First-principles data

[r2SCAN shifted to the HSE06 gap] Cs1 F6 Ga3 O6 Se2 (P6₃mc, No. 186): refractive index at long wavelengths = 1.63, electronic permittivity = 2.67, refractive index at 589 nm = 1.65, birefringence at long wavelengths = 0.072, birefringence at 589 nm = 0.077, Abbe number = 53
[r2SCAN+rVV10 shifted to the HSE06 gap] Er2 Pa1 Rb2 S6 (C2/m, No. 12): refractive index at long wavelengths = 2.10, electronic permittivity = 4.41, refractive index at 589 nm = 2.39, birefringence at long wavelengths = 0.164, birefringence at 589 nm = 0.475, onset of direct absorption at 1 per μm = 2.02 eV
[r2SCAN shifted to the HSE06 gap] Cu1 P1 Se3 (P4₂/mnm, No. 136): refractive index at long wavelengths = 2.86, electronic permittivity = 8.21, refractive index at 589 nm = 3.22, birefringence at long wavelengths = 0.311, birefringence at 589 nm = 0.362, onset of direct absorption at 1 per μm = 1.57 eV
[r2SCAN+rVV10 shifted to the HSE06 gap] CsPb2NpCl8 (P-1): refractive index at long wavelengths = 1.86, electronic permittivity = 3.45, refractive index at 589 nm = 1.91, birefringence at long wavelengths = 0.091, birefringence at 589 nm = 0.107, Abbe number = 20
[r2SCAN shifted to the HSE06 gap] SrAcNpN4 (I4mm): refractive index at long wavelengths = 2.96, electronic permittivity = 8.75, refractive index at 589 nm = 3.59, birefringence at long wavelengths = 0.045, birefringence at 589 nm = 0.355, onset of direct absorption at 1 per μm = 1.71 eV
[r2SCAN shifted to the HSE06 gap] Ca3 Cd1 S4 (P4/mmm, No. 123): refractive index at long wavelengths = 2.29, electronic permittivity = 5.26, refractive index at 589 nm = 2.42, birefringence at long wavelengths = 0.018, birefringence at 589 nm = 0.028, onset of direct absorption at 1 per μm = 2.90 eV
[r2SCAN shifted to the HSE06 gap] YHPo (P-6m2): refractive index at long wavelengths = 3.17, electronic permittivity = 10.1, refractive index at 589 nm = 3.72, birefringence at long wavelengths = 0.221, birefringence at 589 nm = 0.244, onset of direct absorption at 1 per μm = 2.19 eV
[r2SCAN+U shifted to the HSE06 gap] FeSe3O9 (Cc): refractive index at long wavelengths = 1.90, electronic permittivity = 3.59, refractive index at 589 nm = 2.12, birefringence at long wavelengths = 0.071, birefringence at 589 nm = 0.315, onset of direct absorption at 1 per μm = 2.14 eV